Simulation summary

Crystal, Case, Theory, Remark, Longest intra-adsorbate Ru-Cl bond length [Å]
RuCl2(CO)3 adsorbate on Al-terminated RuAl(100) bearing 22.3 Ru atoms nm⁻², slab cell with a surface area of 1.07 nm², rev-vdW-DF2, the layer rearranges into a lower form than its reference; an adsorbed state may be short-lived; it may split as it lands; the layer has a lower arrangement that the search missed; the layer is metastable, 2.69